Calculated properties

Cu3Pb in P-6m2, on the lattice of Cu3Ge by GGA-PBEsol => calculated band gap 0.0 eV
tetragonal Ba1 Hf1 O2 S1 in P4/mmm by PBE0 => calculated band gap 4.0 eV
B2 HfRu in Pm-3m, -3% (110) biaxial strain by GGA-PBEsol => calculated band gap 0.0 eV
trigonal magnesium orthosilicate (Mg$_{2}$SiO$_{4}$) in P-3m1, +1% uniaxial deformation along [0001] by HSE06@PBE => calculated band gap 6.5 eV [experiment: unstrained Mg2SiO4 (forsterite, Pnma): optical gap = 7.5 eV (single crystal, onset of absorption, possibly excitonic, band gap may be higher, optical transmission)]
BaSrZrSnO6 in F-43m by HSE06@PBE => calculated band gap 6.2 eV
CaMgF4 in Cmc21, at 16 GPa by HSE06@PBE => calculated band gap 9.7 eV
elpasolite Na$_{2}$LiAlH$_{6}$ by HSE06@PBE => calculated band gap 3.7 eV
trigonal ordered In$_{0.25}$Ga$_{0.75}$Te in P3m1 by PBE+D3(BJ) => calculated band gap 0.2 eV
InGaNSb in Pmc21, -2% uniaxial strain along [001] by MS2 => calculated band gap 0.0 eV
rhombohedral Ge1 Sb2 Se2 Te2 in R3m, +1% uniaxial deformation along [11-20] by vdW-DF-cx (remark: doubtful: the gap is so narrow that the bands may be crossed or inverted) => calculated band gap 0.1 eV
rhombohedral Al1 As1 In1 P1 in R3m, (0001) biaxial strain, ε$_{∥}$ = +2%, ε$_{⊥}$ = 0 by HSE06@PBE => calculated band gap 1.3 eV
rhombohedral LN (LiNbO$_{3}$) in R-3c, P = 12 GPa by HSE06@PBE => calculated band gap 4.7 eV [experiment: LiNbO3 (R3c) at ambient pressure: optical gap = 3.8 eV (single crystal, approximate, absorption edge at 330 nm)]
rhombohedral C3 Si2 in R3m, +1.5% (0001) biaxial strain by revPBE => calculated band gap 0.6 eV
tetragonal scandium tantalate (ScTaO$_{4}$) in P-4m2 by r²SCAN0 => calculated band gap 5.2 eV
orthorhombic Mg1 Pb1 S2 in Pmmn, -2% uniaxial deformation along [100] by PBE+D3(BJ) => calculated band gap 1.0 eV
orthorhombic iron(III) antimonate (FeSbO$_{4}$) in Cmmm, uniaxial [010] strain of +2.4%, laterally clamped by GGA-PBEsol => calculated band gap 0.3 eV
orthorhombic Nb1 Se8 W3 in Imm2, -2% (010) biaxial strain by DFT-LDA => calculated band gap 0.0 eV
cubic ordered Ta$_{3}$Sn$_{0.5}$Ge$_{0.5}$ in Pm-3, +1.5% (001) biaxial strain by GGA-PBE => calculated band gap 0.0 eV
tetragonal Ge1 Mo1 Si1 in I4mm, uniaxial [110] strain of +4.5%, laterally clamped by GGA-PBEsol => calculated band gap 0.0 eV
Mg2GeSiN4 in I-4, at 2.5 GPa by GW (G0W0@PBE) => calculated band gap 4.9 eV
half-Heusler titanium nickel tin in F-43m by GW (G0W0@PBEsol) => calculated band gap 0.7 eV
orthorhombic O6 Pb1 Sr1 Ti2 in Cmcm by PBEsol0 => calculated band gap 3.3 eV [experiment: Pb0.5Sr0.5TiO3 (alloy): optical gap = 3.55 eV (film)]
Ge3N4 in Fd-3m, on the lattice of Si3N4 by HSE06@PBE => calculated band gap 4.1 eV
hexagonal In2 Ni3 Pd1 in P-6m2, -1% (0001) biaxial strain by GGA-PBEsol => calculated band gap 0.0 eV